Simulation summary

crystal  symmetry  case  functional  remark  result
Co3MnSi4  R3  -  revPBE  -  density of states within about 0.4 eV of the Fermi level 0.621 states/eV per atom; spin polarisation near the Fermi level -27.23 %; largest spin moment on one atom 0.636 μB
Pt4SSe7  Pm  sheet, 2 layers  DFT (LDA)  doubtful  ionization energy 5.43 eV
trirutile lithium hexafluorotitanate  -  Bi_Ti center, 1 in 4  DFT-PBE  -  net spin moment of the cell 1 μB; largest spin moment on one atom 0.132 μB
InAg  -  (100)-cut slab, about 7 Å thick (on the ordered crystal's own axes)  DFT-r2SCAN  -  work function 4.24 eV
GeSi3  P1  neutral Ge vacancy (site 3 of 3), 24-atom cell  DFT-PBEsol  -  mean outward shift of the defect site's first shell of neighbours -0.127 Å; largest shift of a host atom 0.370 Å
CuAl(110) surface  P4/mmm  18.0 Å film  DFT-PBEsol  -  work function 4.53 eV
B2 MgLi  -  -  DFT (LDA)  -  density of states within about 0.4 eV of the Fermi level 0.407 states/eV per atom; shear modulus (Hill average) 18.89 GPa; Young's modulus (Hill average) 46.49 GPa; Poisson's ratio (Hill average) 0.231; longitudinal speed of sound in a polycrystal 6.276 km/s; transverse speed of sound in a polycrystal 3.714 km/s
ordered CdSn0.5Ge0.5O3  R3  -  DFT-PBEsol  -  volume 11.4 Å³ per atom